Calculated properties

compound	space group	system	method	remark	result
one Ar atom on free-standing graphene with a 21.8° tilt boundary of pentagons and heptagons	-	at the top of the permeation barrier	r2SCAN+rVV10	bonds of the sheet break open	strain energy of the sheet 9.14 eV; total spin moment M$_{s}$ 0.00 μB
($\bar{1}$11)-oriented monoclinic ZrO$_{2}$ after surface hydroxylation (4.5 × 10¹⁴ OH/cm² in bridging sites)	-	surface Zr atom (bonded to 6 O; 1.4 Å below the adsorbate-free surface's top heavy atom) beside the adsorbed product of the step O-H* + O-Hf(C5H5)(NMe2)2* → (O)2Hf(C5H5)(NMe2)* + HNMe2 (earlier: HfCp(NMe2)3 binds at O-H and loses NMe2 as HNMe2), θ = 0.75 nm⁻²	PBEsol ΔSCF on r2SCAN+rVV10 geometries	its lab check passed, but had no case like this; its calibration, in a metal, may not carry over; the product may have lower forms; less sure for a transition metal in a compound	Zr 3d5/2 XPS peak position on a binding-energy scale zeroed at the adsorbate-free surface's vacuum level and calibrated with one measured line 186.08 eV
3C-silicon carbide	F$\bar{4}$3m	iron incorporated on the silicon sublattice ($\mathrm{Fe_{Si}}$), +1 charge state with 1 unpaired e⁻	r²SCAN	-	Fe–C distance to the 4 nearest C neighbors 1.89 angstrom; longitudinal force constant Φ$_{L}$(Fe–C) for the 4 C atoms nearest to Fe 9.2 eV/Å²
β-Si3N4(0001) with 6.0 F and 6.0 NH per nm²	-	reaction Si* + F* + H2(g) → SiH* + HF(g) at a top Si atom (originally bonded to 3 N and 1 F), 1.50 nm² cell	rev-vdW-DF2//r2SCAN+rVV10	not checked against measurements	reaction energy for uptake of the ligand 1.44 eV